Calculated properties

A Ga atom (bonded to 4 O; 3.81 Å from the defect) at an O vacancy holding one H (charge +1; as H on metal; the missing O was bonded to 2 In and 2 Ga; nearest metals Ga at 1.8 Å, In at 2.1 Å, Ga at 2.3 Å, In at 2.5 Å and In at 3.6 Å) in amorphous InGaZnO4 (cooled at 270 K/ps) was studied in LAK on r²SCAN geometries (remark: such values missed their lab check; a learned potential made the glass), where its ⁷¹Ga quadrupolar coupling constant C_Q equals 19.1 MHz.